DFT results

DFT (PBEsol) predicts that an O-on-N substitution (O_N) in La2N2Zn (I4/mmm) (1 of 10 replaced) has a substitution energy of -3.01 eV.
SOGGA predicts that Zn substituting for Mg in MgNbGa2 (P4/mmm) (1 in 8) has a density of states within about 0.4 eV of the Fermi level of 0.565 states/eV per atom.
HSEsol gives As3Ba (P21/c) a computed smallest direct gap of 1.789 eV.
HSE06 hybrid DFT gives a Si-on-As substitution (Si_As) (next to 1 Al and 3 Ga) in Al3As8Ga5 (P-4m2) (1 of 32 replaced) (remark: doubtful) a substitution energy of 2.13 eV.
SevenNet-l3i5 (machine-learned potential) gives the (010) surface of Pb4SnSe2Te3 (C2/m) (6.7 Å film) a surface energy of 0.40 J/m².
r2SCAN meta-GGA gives the (11-20) surface plane of Ag2LaZn (R-3m) (slab thickness = 4.6 Å) a surface energy of 0.93 J/m².
GAM gives a Pb-on-Au substitution (Pb_Au) in auricupride (AuCu3) (1 of 8 replaced) (remark: doubtful: it includes the strain energy of another functional's geometry) a substitution energy of 0.82 eV.
DFT (PBEsol) predicts that the neutral N vacancy (V_N) (site 2 of 3) in Al2As2In3N3 (Cm) (30-atom supercell, elemental reference states) has a formation energy of 1.85 eV.
DFT (PBEsol) predicts that HfZr5In4 (P4/mmm) has a volume of 21.5 Å³ per atom.
DFT-LDA gives a neutral H vacancy (site 3 of 4) in ZnN2H4Te (P21) (32-atom cell) a net spin moment of the cell of 1 μB.
HSE03+SOC gives WMo2CrN4 (P-6m2) a density of states within about 0.2 eV of the Fermi level of 0.416 states/eV per atom.
HSE06 hybrid DFT predicts that Fr2MgS2 (Ibam) has a formation energy of -1.32 eV per atom.
r2SCAN+rVV10 gives neutral Se on the Pt site (Se_Pt) (next to 6 S) in PtSSe (P3m1) (36-atom supercell, elemental reference states) a formation energy of 2.44 eV.
DFT-LDA gives a S-on-Te substitution (S_Te) (next to 4 Cd) in Cd3HgTe4 (Amm2) (1 of 16 replaced) (remark: doubtful: it includes the strain energy of another functional's geometry) a substitution energy of -0.40 eV.
DFT (PBEsol) gives a B-on-C substitution (B_C) (site 3 of 3) in C3Si4Sn3 (P1) (1 of 9 replaced) a density of states within about 0.4 eV of the Fermi level of 0.186 states/eV per atom.
DFT (PBEsol) predicts that AsNb4Ni (P4/mcc) has a density of states within about 0.4 eV of the Fermi level of 0.878 states/eV per atom.
PET-OMat-S (machine-learned potential) gives AlCu8 (I4/mmm) a volume of 12.1 Å³ per atom.
r2SCAN+rVV10 gives the (001) surface plane of B3FeMn (Cmcm) (slab thickness = 8.8 Å) a work function of 5.24 eV.
HSE06 hybrid DFT predicts that the (11-20) surface plane of As3Cd2KZn2 (R-3m) (slab thickness = 4.2 Å) has an electron affinity of 2.60 eV.
HSE06 hybrid DFT gives a W-on-Ti substitution (W_Ti) in GaNb6Ti (Amm2) (1 of 4 replaced) a density of states within about 0.4 eV of the Fermi level of 0.810 states/eV per atom.
HSE06 hybrid DFT gives the (010) surface of YbBr2 (Pnnm) (10.1 Å film) a mean distance to the nearest neighbour of 2.830 Å, a distance between the film's outermost nuclei of 9.502 Å and a shortest distance between two atoms of 2.791 Å.
r2SCAN+rVV10 predicts that Fe substituting for Sn in RuSn2 (I4/mcm) (1 in 16) has a density of states within about 0.4 eV of the Fermi level of 0.605 states/eV per atom, a spin polarisation near the Fermi level of -1.09 %, a net spin moment of the cell of 3.636 μB and a largest spin moment on one atom of 3.378 μB.
r2SCAN+D3(BJ) predicts that a neutral Se vacancy (site 3 of 4) in TaW3Se8 (Pmm2) (24-atom cell) has a density of states within about 0.4 eV of the Fermi level of 0.167 states/eV per atom.
HISS predicts that the (110) surface of K2SnBr4 (C2/m) (8.1 Å film) has a computed band gap of 4.20 eV.
PET-OMat-S (machine-learned potential) gives neutral In on the Al site (In_Al) in AlHfInZr (P4mm) (32-atom supercell, elemental reference states) a formation energy of 0.57 eV.
DFT (PBEsol) gives CuNi7Pt (Fmm2) a volume of 11.1 Å³ per atom.
LDA (VWN) predicts that MgPd2Zn (P4/mmm) has a density of states within about 0.4 eV of the Fermi level of 0.229 states/eV per atom.
HSE06 hybrid DFT predicts that a neutral Cd vacancy (site 8 of 8) in Cd4SeTe3 (Pm) (32-atom cell) (remark: doubtful: the run may have ended in a false, metastable or unconverged electronic or spin state) has a computed widest gap near the Fermi level of 1.100 eV and a computed gap between filled and empty levels of 0.000 eV.
r2SCAN meta-GGA gives a Co-on-Rh substitution (Co_Rh) in Cu2InRh (P4/mmm) (1 of 8 replaced) a lattice constant a of 3.780 Å, a lattice constant c of 3.939 Å, a mean distance from the doped site to its 12 nearest neighbours of 2.677 Å and a change in volume per atom of -0.817 %.
r2SCAN+D3(BJ) gives a sheet of W3Mo2S5Se5 (Cm) (1 layer) (remark: doubtful) an ionization energy of 5.60 eV.
WC gives the (110) surface plane of MoNb (Pm-3m) (slab thickness = 9.0 Å) (remark: doubtful: it includes the strain energy of another functional's geometry) a surface energy of 2.90 J/m².
DFT (PBEsol) gives the (110) surface plane of AlVO4 (aluminum vanadate) (Cmcm) (slab thickness = 9.1 Å) an electron affinity of 6.56 eV.